DFT results

Calculations on a neutral nitrogen-site vacancy (V_N) (site 4 of 7) in Sc₄In₂AlN₇ (space group R3m, No. 160) (periodic cell with 42 atoms) with PBE (remark: doubtful) yield a total magnetization of the cell of 0.355 Bohr magnetons and a highest spin moment of any atom of 0.035 Bohr magnetons. With vdW-DF-cx, we obtain for a neutral bismuth-site vacancy (V_Bi) (site 2 of 2) in GeBi₄Te₇ (space group P3̄m1, No. 164) (periodic cell with 36 atoms) (remark: doubtful: the moment doesn't fit the electron count, so bands are partly filled on this k-mesh) a total magnetization of the cell of 1.384 Bohr magnetons and a highest spin moment of any atom of 0.313 Bohr magnetons. Calculations on a zinc-on-cobalt substitution (Zn_Co) in cubic Laves phase TaCo₂ (on 1 of 16 sublattice sites) with PBE (remark: doubtful) yield a total magnetization of the cell of 2.187 Bohr magnetons. With PBE, we obtain for a neutral tantalum-site vacancy (V_Ta) in Li₂TaNbO₆ (space group R3, No. 146) (periodic cell with 40 atoms) a total magnetization of the cell of 4.999 Bohr magnetons and a highest spin moment of any atom of 0.822 Bohr magnetons. Calculations on an aluminum-on-tin substitution (Al_Sn) in MgSnO₃ (space group R3m, No. 160) (ε_biaxial = +2%, strain plane (0001) in the ordered-cell basis, doping level 1/7) with LDA yield a total magnetization of the cell of 1 Bohr magnetons and a highest spin moment of any atom of 0.107 Bohr magnetons. With PBEsol, we obtain for a nitrogen-on-oxygen substitution (N_O) (next to 3 Mg and 3 Zn) in Mg₃ZnO₄ (space group R3̄m, No. 166) (on 1 of 16 sublattice sites) a total magnetization of the cell of 1 Bohr magnetons and a highest spin moment of any atom of 0.428 Bohr magnetons. With PBE, we obtain for a neutral W-on-Se antisite (site 2 of 2) in W3S4Se2 (space group Cm) (27-atom cell) a total magnetization of the cell of 2 Bohr magnetons and a highest spin moment of any atom of 1.983 Bohr magnetons. With r²SCAN+rVV10, we obtain for a neutral Zn vacancy in ZnFe2HfO6 (space group R3) (40-atom cell) a total magnetization of the cell of 2 Bohr magnetons and a highest spin moment of any atom of 3.821 Bohr magnetons. Calculations on a silver-on-magnesium substitution (Ag_Mg) (site 3 of 3) in MgZnO₂ (space group P3m1, No. 156) (doped with 16.7% silver) with PBE yield a total magnetization of the cell of 0.998 Bohr magnetons and a highest spin moment of any atom of 0.480 Bohr magnetons. With r2SCAN, we obtain for a manganese-on-copper substitution (Mn_Cu) in CuGaSiO₄ (space group Cc, No. 9) (on 1 of 6 sublattice sites) (remark: doubtful: the moment doesn't fit the electron count, so bands are partly filled on this k-mesh) a total magnetization of the cell of 4.781 Bohr magnetons and a highest spin moment of any atom of 3.994 Bohr magnetons. Calculations on a nitrogen-on-oxygen substitution (N_O) (site 1 of 3) in hedenbergite (CaFeSi₂O₆) (doped with 8.33% nitrogen) with r2SCAN yield a total magnetization of the cell of 9.001 Bohr magnetons and a highest spin moment of any atom of 3.908 Bohr magnetons. With PBE+D3(BJ), we obtain for a neutral aluminum-site vacancy (V_Al) (site 3 of 4) in InAlP₂ (space group R3m, No. 160) (periodic cell with 48 atoms) (remark: doubtful: the moment doesn't fit the electron count, so bands are partly filled on this k-mesh) a total magnetization of the cell of 2.209 Bohr magnetons and a highest spin moment of any atom of 0.251 Bohr magnetons. With revPBE, we obtain for a neutral N vacancy in Ge3N4 (space group I-43d) (28-atom cell) (remark: doubtful) a total magnetization of the cell of 0.111 Bohr magnetons and a highest spin moment of any atom of 0.005 Bohr magnetons. With RPBE+D3, we obtain for I substituting for Se (next to 1 Bi and 2 Sb) in a sheet of BiSbSe2Te (1 in 8) (remark: doubtful) a total magnetization of the cell of 0.303 Bohr magnetons and a highest spin moment of any atom of 0.022 Bohr magnetons. Calculations on a neutral Si vacancy (site 4 of 4) in SnSi4C5 (space group Cm) (30-atom cell) with revPBE+D3(BJ) yield a total magnetization of the cell of 2.014 Bohr magnetons and a highest spin moment of any atom of 0.333 Bohr magnetons. Calculations on a neutral Si vacancy in stishovite (SiO2) (space group P42/mnm) (24-atom cell) with r2SCAN (remark: doubtful: the moment doesn't fit the electron count, so bands are partly filled on this k-mesh) yield a total magnetization of the cell of 3.875 Bohr magnetons and a highest spin moment of any atom of 0.518 Bohr magnetons. Calculations on a neutral iodine-site vacancy (V_I) (4-fold site) in CsCu₂I₃ (space group Cmcm, No. 63) (periodic cell with 24 atoms) with LDA (remark: doubtful) yield a total magnetization of the cell of 0.334 Bohr magnetons and a highest spin moment of any atom of 0.055 Bohr magnetons. Calculations on Sb substituting for Se (site 3 of 3) in InGa3Se3S (space group P3m1) (1 in 12) with PBE+D3 (remark: doubtful: the moment doesn't fit the electron count, so bands are partly filled on this k-mesh) yield a total magnetization of the cell of 0.508 Bohr magnetons and a highest spin moment of any atom of 0.144 Bohr magnetons. With MS2, we obtain for a vanadium-on-titanium substitution (site 1 of 2) in MnNiTi₂O₆ (space group R3, No. 146) (on 1 of 8 sublattice sites) (remark: not the ground state) a total magnetization of the cell of 13 Bohr magnetons and a highest spin moment of any atom of 1.654 Bohr magnetons. With LDA, we obtain for a neutral Mg vacancy (next to 1 S and 3 Te) in Mg2STe (space group P3m1) (36-atom cell) (remark: doubtful) a total magnetization of the cell of 0.003 Bohr magnetons and a highest spin moment of any atom of 0.000 Bohr magnetons. Calculations on a nickel-on-indium substitution (Ni_In) in ZnInAlO₄ (space group Imma, No. 74) (on 1 of 4 sublattice sites) with PBEsol (remark: doubtful: the cell isn't fully relaxed) yield a total magnetization of the cell of 1 Bohr magnetons and a highest spin moment of any atom of 0.722 Bohr magnetons. Calculations on a phosphorus-on-selenium substitution (P_Se) (site 2 of 2) in ε-InSe (on 1 of 16 sublattice sites) with PBE+D3(BJ) (remark: doubtful: the moment doesn't fit the electron count, so bands are partly filled on this k-mesh) yield a total magnetization of the cell of 0.555 Bohr magnetons and a highest spin moment of any atom of 0.043 Bohr magnetons. With r2SCAN, we obtain for an antimony-on-zirconium substitution (Sb_Zr) in HfZrO₄ (space group P4̄m2, No. 115) (on 1 of 4 sublattice sites) a total magnetization of the cell of 1 Bohr magnetons and a highest spin moment of any atom of 0.259 Bohr magnetons. With PBE, we obtain for a selenium-on-nitrogen substitution (Se_N) (site 6 of 8) in Ge₃Si₃N₈ (space group Pm, No. 6) (on 1 of 16 sublattice sites) a total magnetization of the cell of 0.958 Bohr magnetons and a highest spin moment of any atom of 0.185 Bohr magnetons.